[mBEEF] SnSi6C [P3m1], at 15 GPa: D(E) averaged from about 0.2 eV below to about 0.2 eV above EF = 0.163 states/eV per atom
[GGA-PBEsol] TaNb2B6 [R-3m]: c33 = 469.8 GPa, c44 = 233.1 GPa, Poisson's ratio (Voigt–Reuss–Hill average) = 0.214, longitudinal wave velocity of the polycrystalline aggregate = 8.257 km/s, polycrystalline transverse sound velocity = 4.981 km/s, θD from the mean sound velocity = 786.1 K